When a molybdenum-on-aluminum substitution in wurtzite aluminium nitride [P63mc, no. 186] (charge 0, spin 1/2, about Cs symmetry, nucleus: Al with 4 N at 1.86 to 1.90 Å, 3.23 Å from the atom with the most spin, mean of 2 alike) is calculated with HSE06 (remark: the ground state is unsure; the isotropic part lacks core polarization), the isotropic hyperfine parameter a for ²⁷Al is 6.89 MHz and the b(²⁷Al) = (A_∥ − A_iso)/2 is 1.02 MHz.
We ran PBEsol on HSE06 geometries on Hf on Al's site next to a vacancy of Al in alpha-Al2O3 [R-3c] (charge 0, spin 1, about C1 symmetry, nucleus: Al with 6 O at 1.83 to 1.96 Å, 1.88 Å from the atom with the most spin) (remark: the isotropic part lacks core polarization) and found that its isotropic hyperfine parameter a for ²⁷Al is -8.38 MHz and its b(²⁷Al) = (A_∥ − A_iso)/2 is 0.53 MHz.